Simulation summary

formula & symmetry & method & isotropic Migdal–Eliashberg critical temperature [K] & measured \\
\hline
Mg-Zr-Re compound MgZr2Re & Fm-3m & isotropic Eliashberg theory in PBEsol & 0.1 & - \\
Hf-Pt-Ag compound Hf4PtAg & P4/mmm & isotropic Eliashberg theory in PBEsol & 0.2 & - \\
La-Ir-Al compound LaIr3Al2 & P6/mmm & isotropic Eliashberg theory in PBEsol & 7.8 & - \\
CaIr2Si2 & I4/mmm & isotropic Eliashberg theory in PBEsol & 0.0 & - \\
LaIrSi2 (lanthanum iridium silicide) & Cmcm & isotropic Eliashberg theory in PBEsol & 2.0 & superconducting temperature 2.03 K (oC16 (CeNiSi2 type)) \\
rock salt tantalum carbide & Fm-3m & isotropic Eliashberg theory in PBEsol & 7.5 & superconducting temperature 10.4 K \\
Lu-Au-In compound LuAu2In & Fm-3m & isotropic Eliashberg theory in PBEsol & 1.2 & - \\
CuAu3 & Pm-3m & isotropic Eliashberg theory in PBEsol & 0.0 & - \\
La-Ag-Al compound LaAgAl2 & R-3m & isotropic Eliashberg theory in PBEsol & 1.7 & - \\
Li2AgSi2 (lithium silver silicide) & I4_1/amd & isotropic Eliashberg theory in PBEsol & 0.0 & - \\
Rh-Cd compound RhCd2 & P4/mmm & isotropic Eliashberg theory in PBEsol & 0.0 & - \\
Nb-Cu-Zn compound Nb2CuZn3 & R-3m & isotropic Eliashberg theory in r2SCAN & 0.1 & - \\